compound & case & theory & shortest Be–Se bond length, q = 0 [Å] & Be off-site displacement, q = 0 [Å] & shortest Be–Se bond length, q = -1 [Å] & Be off-site displacement, q = -1 [Å] \\
\hline
2H-tungsten(IV) selenide & Be-for-W substitution (Be_W) & r2SCAN+rVV10 & 2.16 & 0.81 & 2.15 & 0.77 \\